| formula | space group | observed | theory | result |
|---|---|---|---|---|
| MgAgAs-type LuNiSb | - | - | r2SCAN meta-GGA | density 9.79 g/cm³; energy above competing phases -149 meV/atom; cohesive energy 4.80 eV/atom |
| KPrCd₂S₄ | P3̄m1, #164 | - | r2SCAN meta-GGA | density 4.11 g/cm³; energy above competing phases 39 meV/atom |
| Co₂AlSi₂ | P3̄m1, #164 | - | r2SCAN meta-GGA | density 5.55 g/cm³; energy above competing phases 31 meV/atom; cohesive energy 4.93 eV/atom; states at Fermi level 0.28 per eV per atom |
| Y₅In₂O₂ | Imma, #74 | - | r2SCAN meta-GGA | density 5.50 g/cm³; energy above competing phases 81 meV/atom; cohesive energy 5.14 eV/atom; states at Fermi level 0.44 per eV per atom |
| GaGeAsSe | P63mc | - | r2SCAN+rVV10 | density 5.02 g/cm³; energy above competing phases 23 meV/atom; cohesive energy 3.57 eV/atom |
| Pd₅Ga₂O₈ | C2/m, #12 | - | r2SCAN meta-GGA | density 7.54 g/cm³; energy above competing phases 57 meV/atom; cohesive energy 4.27 eV/atom; states at Fermi level 0.10 per eV per atom |
| RbV₃Mo₂O₁₄ | Cm, #8 | - | r2SCAN meta-GGA | density 3.48 g/cm³; energy above competing phases 53 meV/atom; cohesive energy 5.58 eV/atom |
| CF-type monocalcium aluminate | - | CaAl2O4 (phase not stated): density = 2.981 g/cm³ (298 K, monoclinic) | r2SCAN meta-GGA | density 4.00 g/cm³; energy above competing phases 32 meV/atom; cohesive energy 6.24 eV/atom |
| AgCrS2 | R3m | - | r2SCAN meta-GGA | density 5.08 g/cm³; energy above competing phases 13 meV/atom; cohesive energy 3.80 eV/atom |
| Sc₂Ti₅Ge₂N₁₀ | P3̄m1, #164 | - | r2SCAN meta-GGA | density 5.09 g/cm³; energy above competing phases 33 meV/atom; cohesive energy 6.09 eV/atom; states at Fermi level 0.24 per eV per atom |
| Ag₂Ru₃Te₇ | Pmn2₁, #31 | - | r2SCAN meta-GGA | density 8.36 g/cm³; energy above competing phases 77 meV/atom; cohesive energy 3.62 eV/atom; states at Fermi level 0.08 per eV per atom |
| ZnIn₂SnN₄ | I4̄, #82 | - | r2SCAN+rVV10 | density 6.77 g/cm³; energy above competing phases 15 meV/atom; cohesive energy 3.84 eV/atom |
| ScTiNbB₆ | R3m, #160 | - | r2SCAN meta-GGA | density 5.05 g/cm³; energy above competing phases 12 meV/atom; cohesive energy 6.80 eV/atom; states at Fermi level 0.10 per eV per atom |
| Na₆Ho₈O₁₂(O₂)₃ | P2₁/c, #14 | - | r2SCAN0 | density 6.83 g/cm³; energy above competing phases 102 meV/atom |
| CsCl-type FeCo | - | density = 8.2 g/cm³ (wairauite) | r2SCAN meta-GGA | density 8.34 g/cm³; energy above competing phases -21 meV/atom; cohesive energy 4.91 eV/atom; states at Fermi level 0.32 per eV per atom |
| RbGeF₃ | Pna2₁, #33 | - | r2SCAN meta-GGA | density 3.65 g/cm³; energy above competing phases 73 meV/atom; cohesive energy 4.08 eV/atom |
| LiCu₂O₃ | Immm, #71 | - | r2SCAN+U+rVV10 | density 5.81 g/cm³; energy above competing phases 31 meV/atom; states at Fermi level 0.11 per eV per atom |
| rutile PtO2 | P42/mnm | PtO2 (phase not stated): density = 10200 kg/m³, or 10.2 g/cm³ (298 K) | r2SCAN meta-GGA | density 11.54 g/cm³; cohesive energy 4.37 eV/atom; states at Fermi level 0.274 per eV per atom |
| Mn₅RuAl₃B₆ | Amm2, #38 | - | r2SCAN meta-GGA | density 5.98 g/cm³; energy above competing phases 82 meV/atom; cohesive energy 5.09 eV/atom; states at Fermi level 0.34 per eV per atom |
| In₂Se₅ | C2, #5 | - | r2SCAN+rVV10 | density 5.24 g/cm³; energy above competing phases 38 meV/atom; cohesive energy 3.12 eV/atom |
| W₃N₂ | R3̄m, #166 | - | vdW-DF-cx | density 17.16 g/cm³; energy above competing phases 61 meV/atom; states at Fermi level 0.50 per eV per atom |
| Nb₃Ag | Pm3̄n, #223 | - | r2SCAN+rVV10 | density 9.09 g/cm³; energy above competing phases 192 meV/atom; cohesive energy 5.68 eV/atom; states at Fermi level 1.20 per eV per atom |
| RbPbAt₃ | R3c, #161 | - | r2SCAN+rVV10 | density 6.13 g/cm³; energy above competing phases 59 meV/atom |
| PbNiO₃ (lead nickelate) | R3̄, #148 | - | r2SCAN+U | density 8.68 g/cm³; energy above competing phases 44 meV/atom |